Simulation summary

Crystal & Symmetry & System & Theory & Remark & Result \\
\hline
an As dangling bond (backed by one As, one Ga and one In) near the interface of Al2O3 on As-terminated In0.5Ga0.5As(001) & - & 1.3 Å into the In0.5Ga0.5As from interface 1, the upper As-terminated (001) face of In0.5Ga0.5As against Al2O3, total charge 0, reaction: As-H + H2O → As-OH + H2 & DFT-HSE06 & one path at one site in one model; an end point may not be fully relaxed; more than one step, with one saddle converged; not checked against measurements & transition state (TS) energy with the non-interacting neutral passivated defect and H$_{2}$O gas molecule as the reference 1.54 eV \\
orthorhombic Pca2_1 ZrO$_{2}$ with Gd and Ge on 6.25% and 3.12% of the cation sites and compensating V_O on 1.56% of the O sites & - & stress-free, one quasi-random Zr29Gd2GeO63 cell, uniform polarization reversal with the polar and spacer layers swapping roles & DFT-PBEsol & not checked against measurements & polarisation switching barrier 29.8 meV per formula unit; energy of the switched state relative to the initial state, with the dopant sites unchanged 21.5 meV per formula unit; P$_{sp}$ (half the switching charge along c) 45.9 μC cm⁻² \\
Si(001)-(2×1) with all other surface sites capped by H & - & reaction SbH3(g) → SbH2* + H* (dissociative adsorption) at neighbouring atoms of two dimers in one row (bare Si and bare Si), 2.36 nm² cell & r2SCAN+rVV10 & - & Sb–Si distance for the bond formed in the reaction, in the product 2.59 Å; H–Si distance for the bond formed in the reaction, in the product 1.49 Å \\
oxygen vacancy in 1:1:4 amorphous In-Ga-Zn oxide (In:Ga:Zn cation ratio) & - & 156-atom sample no. 6 & HSE06 + transition-state theory with r2SCAN prefactors & a learned potential made the glass; not checked against measurements; corrected for the glass's own relaxation & effective activation energy of defect diffusion, charge state +2, 100 to 400 °C 1.72 eV; lg(D$_{0}$ / cm² s⁻¹), charge state +2, Arrhenius fit over 100–400 °C -1.6 \\
zircon-type ZrSiO$_{4}$ & - & In replacing Zr (InZr) & r2SCAN with HSE06 band edges + a polaron self-interaction correction & the host's gap may be too narrow; this method missed its lab check & (0/-1) CTL above the VBM 0.89 eV; (0/-1) CTL below the CBM 5.56 eV \\
hydroxyl-covered monoclinic HfO$_{2}$($\bar{1}$11) with OH densities of 2.3 nm⁻² (terminal) and 2.3 nm⁻² (bridging) & - & C atom (in C12H14Hf; bonded to 3 H and C; 2.4 Å above the adsorbate-free surface's top heavy atom) of the adsorbed product of the step O-H* + O-Hf(MeCp)2(OMe)* → (O)2Hf(MeCp)2* + MeOH (earlier: Hf(MeCp)2Me(OMe) binds at O-H and loses Me as CH4), coverage 0.76 per nm² & r2SCAN ΔSCF on r2SCAN+rVV10 geometries & its lab check passed, but had no case like this; the product may have lower forms & C 1s core ionization energy (relative to the vacuum level of the surface with no adsorbate, calibrated using one experimental peak) 290.17 eV \\
a single Ir adatom on Ta(100) & - & - & DFT-PBEsol & the same calculation in r2SCAN+rVV10 missed its lab check on barriers & E$_{a}$ for hopping along the fast-diffusion direction 2.331 eV; energy barrier for the exchange mechanism with a surface atom 1.961 eV \\
(CH$_{3}$)$_{3}$CN adsorbed on the Si-terminated Mo$_{3}$Si(110) surface & - & - & rev-vdW-DF2 & - & shortest N-Si distance (adsorbate N, surface Si) 1.77 Å; shortest N-Mo distance (adsorbate N, surface Mo) 2.17 Å; longest intra-adsorbate C-C bond length 1.54 Å; carbon–nitrogen bond length in the adsorbate 1.50 Å \\
monoclinic ZrO$_{2}$, space group P21/c, with Ti substituted on 12.5% of the cation sublattice & - & stress-free, one quasi-random Zr28Ti4O64 cell & DFT-HSE06 & not checked against measurements & mean optical dielectric constant 4.67 \\
Te on S's site in free-standing monolayer 2H-MoS2 & - & - & DFT-HSE06 & - & charge state with the lowest formation energy at midgap E$_{F}$ 0.00 e; unique stable charge state 0.00 e \\
isolated Ru adatom on Co(0001) covered with 0.25 ML of S & - & - & RPBE & not checked against measurements; the added element's arrangement is assumed & E$_{a}$ for hopping along the fast-diffusion direction 0.728 eV \\
aqueous conversion of [NbO(C2O4)(OH)(H2O)2] (distorted octahedral, singlet, ligand bound by 2 carboxyl O) to [NbO(C2O4)(OH)(H2O)3] (pentagonal bipyramidal, singlet, ligand bound by 2 carboxyl O) & - & balanced by liquid water; ligand, in any protonation state: oxalate & PBE0-D3(BJ)/SMD//B3LYP-D4 with no outer waters & not checked against measurements & standard free energy change ΔG° at 25 °C 12.0 kJ mol⁻¹ \\
one N atom replacing one O atom in amorphous In-Zn oxide (In:Zn atomic ratio 1:3) & - & at an O site originally bonded to Zn at 1.92 Å, Zn at 2.15 Å, In at 2.17 Å, In at 2.43 Å, Fermi level at the conduction band minimum, against ½N2 and ½O2 & HISS & a learned potential made the glass; not checked against measurements, and a related check on crystals missed; a single hole may be bound too weakly; one site in one model; includes a lasting rearrangement of the glass & charged-state formation energy (q = 0) 5.21 eV \\
aqueous cleavage of the Al-O bond of Al(OH)2(H2O)-OAl(OH)2(H2O) (a cluster model of Al2O3) by oxalic acid & - & 3 further explicit waters, etchant at 1 mol/L, a path on which the metal first binds the new group & B3LYP-D4/C-PCM & this method missed its lab check; the metal has fewer neighbors than in many solids, so may react far more easily than its film; the metal may hold too few waters; ωB97M-V's barriers on metals are below measured ones; forms with a further bridge, which can be much lower, were left out & ΔG(lower → upper point) at T = 25 °C using the barrier-determining pair from ωB97M-V 74.5 kJ mol⁻¹ \\
gaseous RuF(CO)2 & - & name: dicarbonylfluororuthenium & ωB97M-V//ωB97X-D3(BJ) & - & energy of the relaxed anion relative to the anion at the neutral geometry -0.17 eV \\
aluminum–ligand bond scission Al(N(CH$_{3}$)$_{2}$)Br$_{2}$* → AlBr$_{2}$* + N(CH$_{3}$)$_{2}$* on Al/Sc-terminated Al$_{3}$Sc(111) & - & - & harmonic transition-state theory on rev-vdW-DF2 & this method missed its lab check on barriers & log10 of the forward rate constant in s⁻¹ at 200 °C 5.8; log10 of the forward rate constant in s⁻¹ at 300 °C 7.2; log10 of the forward rate constant in s⁻¹ at 400 °C 8.2; common logarithm of the rate constant of the back reaction in s⁻¹ per site, at 300 °C and unit coverages 8.9; log10 of the probability of reaction per surface impingement from the gas at 300 °C 0.0 \\
clean Al(100) surface after uptake of 18.9 O atoms/nm² & - & 1.27 nm² cell & r2SCAN+rVV10 & a rebuilt layer, which a real surface needn't reach; from a provisional projection & mean ICOHP per O–Al bond, added O with 3 Al neighbours -5.52 eV; mean O-Al bond order (ICOBI) for added O bonded to 3 Al 0.52 \\
H$_{2}$PO$_{4}$⁻-mediated Si–O bond scission in the SiO$_{2}$ model cluster SiF$_{3}$-OSiH$_{3}$ in water & - & 3 further explicit waters, etchant at 1 mol/L, associative path & PBE0-D3(BJ)/SMD//B3LYP-D4 & this method missed its lab check & ΔG of adduct intermediate IM4 with respect to the separate reactants at 25 °C 2.7 kJ mol⁻¹; Gibbs free energy at 25 °C of the fifth transition structure (breaking Si–O bond) referenced to the infinitely separated reactants 14.6 kJ mol⁻¹; G$_{rel}$ of the product complex (25 °C, reference: infinitely separated reactants) -2.1 kJ mol⁻¹ \\
amorphous 3:1:1 indium-gallium-zinc oxide & - & O atom (bonded to 2 In and 1 Ga; 2.65 Å from the defect) at interstitial H (charge -1; as H on metal; nearest metals In at 1.8 Å, Ga at 1.8 Å, In at 3.1 Å, Ga at 3.1 Å and In at 3.4 Å) & DFT-r2SCAN & not checked against measurements; a learned potential made the glass; usually not the lowest form at this charge; without the cell's charged background, about 0.2 eV higher per unit of positive charge; with the core hole its sign may differ & initial-state O 1s binding energy relative to the average for oxygen in the defect-free film -0.11 eV; initial-state oxygen 1s core-electron binding energy minus that of the same atom without the defect -0.31 eV \\
gas-phase ligand-exchange reaction TaI$_{5}$ + Si$_{2}$H$_{6}$ → TaHI$_{4}$ + SiH$_{3}$SiH$_{2}$I & - & - & transition-state theory with Eckart tunneling on PBE0-D3(BJ)//ωB97X-D3(BJ) & not checked against measurements & log₁₀ of the rate coefficient in cm³ molecule⁻¹ s⁻¹ at 100 °C in the high-pressure limit -21.7; log₁₀ of the rate coefficient in cm³ molecule⁻¹ s⁻¹ at 200 °C in the high-pressure limit -20.3; log₁₀ of the rate coefficient in cm³ molecule⁻¹ s⁻¹ at 300 °C in the high-pressure limit -19.3; log₁₀ of the rate coefficient in cm³ molecule⁻¹ s⁻¹ at 400 °C in the high-pressure limit -18.6 \\
wurtzite ZnO with Mg on 50% of the cation sites, with the dopants confined to every second basal plane & - & stress-free, Zn24Mg24O48 cell, single domain & DFT-HSE06 & the same calculation in r2SCAN+rVV10 missed its lab check & piezoelectric tensor component d$_{33}$ 14.2 pm/V; piezoelectric tensor component d$_{31}$ -6.1 pm/V; piezoelectric tensor component d$_{15}$ -8.4 pm/V; thin-film piezoelectric coefficient d33,f along c, substrate-clamped 7.73 pm/V \\
tetragonal (P42/nmc) Hf0.25Zr0.75O2 with Ce on 6.25% of the cation sites & - & stress-free, one quasi-random Zr23Hf7Ce2O64 cell & r2SCAN+rVV10 & - & mean Bader charge on Ce atoms 2.42 e; mean Bader charge on Zr atoms 2.70 e; mean Bader charge on Hf atoms 2.74 e; mean Bader charge on O atoms -1.34 e \\
reaction Me-amd* → CH3NC(CH3)NCH2* + H* on Co/Si-terminated CoSi(100) & - & Me-amd: N,N'-dimethylacetamidinate & r2SCAN+rVV10//rev-vdW-DF2 & the same calculation in rev-vdW-DF2 missed its lab check; the slab's lower magnetic state isn't used & E$_{TS}$ − E$_{IS}$, with the adsorbed reactant as initial state 0.70 eV \\
HfNiGe & No. 62 & r2SCAN structure, axes b < a < c & PBEsol + Boltzmann transport with a constant mean free path & not checked against measurements & Δρ$_{⊥}$/ρ$_{0}$ (orbital, averaged over three axes, Bλ = 100 T·nm) 4.1 %; Δρ$_{⊥}$/ρ$_{0}$ (orbital, averaged over three axes, Bλ = 1000 T·nm) 110 %; ordinary (orbital) longitudinal magnetoresistance averaged over three axes at a field–mean-free-path product of 100 T nm 0.98 %; ordinary (orbital) longitudinal magnetoresistance averaged over three axes at a field–mean-free-path product of 1000 T nm 13 % \\